Formula, System, Theory, Remark, Result
fragmentation of surface-bound SiH2OH into surface-bound SiH2 and OH on the silicon-terminated (10-11) face of MoSi2 in its hexagonal form, -, r2SCAN+rVV10//rev-vdW-DF2, the same calculation in rev-vdW-DF2 missed its lab check; the surface itself rearranges, "intrinsic activation energy of the surface step, from the adsorbed reactant 0.25 eV"
amorphous Al2O3 with 7.2 OH/nm², "MoCl5 adsorbed on a full inhibitor layer of dichlorodimethylsilane (bound by SiMe2Cl2 + H* → SiC2H6Cl* + HCl; 3.6 per nm²), 1.11 nm² supercell", transition-state theory on r2SCAN+rVV10, not checked against measurements; one patch of a glass that a learned potential made; the slab has a lower form; with estimated vibrations, "250 °C rate constant for desorption as the intact molecule, as log10(k/s⁻¹) 13.0"
surface step N2H4* + Br* → NH2NH* + HBr* on the (321) face of molybdenum, -, harmonic transition-state theory on optB88-vdW//rev-vdW-DF2, "the same calculation in rev-vdW-DF2 missed its lab check on barriers; a lower path, on which other bonds change too, may exist", "log10(k_f/s⁻¹) at 200 °C, per site at unit coverages -6.5; log10(k_f/s⁻¹) at 300 °C, per site at unit coverages -3.1; log10(k_f/s⁻¹) at 400 °C, per site at unit coverages -0.7; common logarithm of the rate constant of the back reaction in s⁻¹ per site, at 300 °C and unit coverages 9.9"
ring-opening step cyclo[CCHCHCHCHCH]* → CHCHCHCHCHC* on N/Ti-terminated TiN(100), -, rev-vdW-DF2, this method missed its lab check, "intrinsic activation energy of the surface step, from the adsorbed reactant 2.14 eV"